DFT results

- cubic AgCuSn (F-43m): revPBE density of states within about 0.2 eV of the Fermi level 0.374 states/eV per atom, mean Fermi velocity 11.13 10⁵ m/s
- tetragonal LiBSnO4 (I-4): PBEsol density 4.271 g/cm³, mean distance to the nearest neighbour 1.619 Å, lattice constant a 4.726 Å, lattice constant c 6.979 Å, mean distance from the Sn site to its 4 nearest neighbours 1.975 Å